When a shorted metal-ferroelectric-metal structure of Pca2_1 ZrO2(001) with Zr-terminated ZrN(111) as top and bottom electrodes (8 cation planes thick, rock-salt ZrN strained to fit the film, abrupt single-domain model, polarization counted from cubic fluorite) is calculated with RPBE on r2SCAN+rVV10 geometries (remark: the same calculation in r2SCAN+rVV10 missed its lab check; the electrode is strained by up to 6.2%; a band edge is near the Fermi level in r2SCAN+rVV10, so carriers may spill into the film; electrons in the film probably pin an interface's barrier; includes any change in the interface's bonding), the change in the electron barrier on polarization switching (pointing away from the electrode minus toward it) is 0.54 eV.
When Y substituting for Ta in amorphous Cu50Ta50 (mean over sites) is calculated with DFT (r2SCAN) (remark: not checked against measurements; a learned potential made the glass; only 2 sites gave a value), the substitution energy (against bulk Y and bulk Ta) is 0.98 eV.
When the reaction HCOOH* → HCO* + OH* on Mo(321) precovered with 1.2 PhEt per nm² (1.67 nm² cell, PhEt: ethylbenzene) is calculated with harmonic transition-state theory on RPBE//rev-vdW-DF2, the log10 of the forward rate constant in s⁻¹ (200 °C) is 9.0, the log10 of the forward rate constant in s⁻¹ (300 °C) is 9.7, the log10 of the forward rate constant in s⁻¹ (400 °C) is 10.2 and the log10 of the backward rate constant in s⁻¹ (300 °C, per site at unit coverages) is -6.1.
We ran r2SCAN+rVV10//rev-vdW-DF2 on *PF2 → *PF + *F on the Co/Si-terminated CoSi2(110) facet (remark: the same calculation in rev-vdW-DF2 missed its lab check) and found that its activation barrier from the adsorbed reactant is 0.73 eV.